Simulation summary

We ran r²SCAN+rVV10 shifted to the HSE06 gap on sodium calcium indium chloride (Na3CaIn3Cl8) [No. 166] and found that its direct-transition absorption onset at α = 1 × 10⁴ cm⁻¹ is 3.64 eV, its calculated E_onset − E_g is 0.54 eV, its direct-transition absorption onset at α = 10 × 10⁴ cm⁻¹ is 3.70 eV, its α_direct at λ = 589 nm is 0.00 per μm and its ideal solar cell efficiency for a 0.5 μm thick absorber with direct absorption only is 0.6 %.
We ran r²SCAN+U+rVV10 on thallium manganese chromium iodide (TlMnCrI6) [No. 149] and found that its magnitude of m_s(Mn) with SOC is 4.61 μ_B, its magnitude of m_s(Cr) with SOC is 3.25 μ_B and its net spin moment μ_S from a spin-orbit calculation is 8.02 μB per formula unit.
We ran DFT (r2SCAN) on LaNpO2S [No. 156] and found that its conduction-band effective mass is 0.82 mₑ.
When intermetallic Sc2WAl3 [No. 194] is calculated with DFT (r2SCAN), the avg. Bader vol. (Sc) is 12.1 Å^3, the avg. Bader vol. (W) is 37.2 Å^3 and the avg. Bader vol. (Al) is 15.9 Å^3.
When CrPd15In4 [P4/mmm] is calculated with DFT (r2SCAN), the average QTAIM charge of Cr is 1.04 e, the average QTAIM charge of Pd is -0.30 e and the average QTAIM charge of In is 0.85 e.
We ran r²SCAN+U on cobalt metastannate [No. 148] and found that its m_e* (DOS) is 0.29 mₑ, its conduction band effective density of states N_c at 300 K is 3.8e+18 per cm³, its E(next same-spin CB) − E(lowest CB) is 1.43 eV, its hole eff. mass is 19 mₑ, its hole density-of-states effective mass is 20 mₑ and its N_v at 300 K is 2.2e+21 per cm³.
We ran r²SCAN+rVV10 on C13H11Br2NO [No. 2] and found that its hole eff. mass (2° from [011]) is 4.4 mₑ, its hole eff. mass (16° from [11−1]) is 5.7 mₑ and its hole eff. mass (19° from [1−11]) is 8.1 mₑ.
We ran r²SCAN+rVV10 on CsLi2Ca2Br7 [I4/mmm] and found that its VB1–VB2 splitting is 0.00 eV.
When silver ruthenium oxide (AgRuO4) [No. 2] is calculated with hybrid DFT (HSE06), the max abs(m) in Ru atomic spheres is 0.70 μ_B and the max abs(m) in O atomic spheres is 0.23 μ_B.
When hafnium nitride (Hf5N4) [No. 166] is calculated with DFT (r2SCAN), the closest Hf–N contact distance is 2.21 Å.
We ran r²SCAN+U+rVV10 on thallium silver molybdenum bromide (TlAg2MoBr8) [No. 2] and found that its conduction-band mass along the layers is 1.8 mₑ, its m_e* (DOS) is 2.0 mₑ, its conduction band effective density of states N_c at 300 K is 7e+19 per cm³, its E(next same-spin CB) − E(lowest CB) is 0.27 eV, its hole eff. mass is 2.9 mₑ and its hole eff. mass (in-plane) is 2.5 mₑ.
We ran r²SCAN+rVV10 shifted to the HSE06 gap on gallium iridium chloride (GaIrCl6) [No. 5] and found that its n_∞ is 2.03, its high-frequency dielectric constant ε_∞ is 4.12, its index of refraction n for 589 nm light is 2.09, its Δn (long-wavelength limit) is 0.110, its Δn(589 nm) is 0.131 and its Abbe number (ν_d) is 24.